Q: What does r2SCAN meta-GGA give for a (11-20)-oriented GeSb2Se4 surface (R-3m) (3.8 Å film)?
A: The electron affinity is 4.0 eV.

Q: What does RPBE give for a (11-20)-oriented BeZnSe2 surface (P3m1) (7.7 Å film)?
A: The electron affinity is 3.0 eV.

Q: What does optB88-vdW give for a sheet of ordered Hf0.5Zr0.5S2 (P2/m) (1 layer)?
A: The electron affinity is 5.6 eV.

Q: What does PBE+D4 give for a (110)-oriented CsCl surface (Pm-3m) (14.0 Å film)?
A: The electron affinity is 0.9 eV.

Task: estimate the LDA+SOC result for a sheet of 3R-WS2 (1 layer).
Answer: electron affinity 4.2 eV

Q: What does r2SCAN+rVV10 give for a (010)-oriented TlBS3 surface (P21/c) (17.6 Å film)?
A: The electron affinity is 2.8 eV.

Q: What does DFT-LDA give for a (010)-oriented Sn2CdSeTe2 surface (P21/m) (4.4 Å film)?
A: The electron affinity is 4.4 eV.

Q: What does HSE03 give for the (11-20) surface of LiAlS2 (P3m1) (9.4 Å film)?
A: The electron affinity is 3.5 eV.

Task: estimate the PW91 result for a (010)-oriented InGaPAs surface (Cm) (4.1 Å film).
Answer: electron affinity 3.5 eV

Q: What does DFT (PBEsol) give for the (11-20) surface of InScSe3 (P63/mmc) (4.3 Å film)?
A: The electron affinity is 4.2 eV.

Task: estimate the DFT (PBEsol) result for the (010) surface of Li2ScBiS4 (C2/m) (3.8 Å film).
Answer: electron affinity 2.9 eV

Q: What does HSE06 hybrid DFT give for a (100)-oriented anti-Ruddlesden-Popper Ca4P2O surface (11.1 Å film)?
A: The electron affinity is 2.5 eV.

Q: What does HSE06@PBE give for a (11-20) film of ordered Ga0.5Al0.5N (about 8 Å thick)?
A: The electron affinity is 3.3 eV.

Task: estimate the HSE06 hybrid DFT result for a (110)-oriented ordered Sn0.5Si0.5O2 surface (C2221) (15.4 Å film).
Answer: electron affinity 5.1 eV

Task: estimate the WC result for a (11-20)-oriented ordered Mg0.75Zn0.25O surface (P3m1) (6.6 Å film).
Answer: electron affinity 2.9 eV

Task: estimate the DFT (PBEsol) result for a (11-20)-oriented PbSnSSe surface (R3m) (4.2 Å film).
Answer: electron affinity 3.4 eV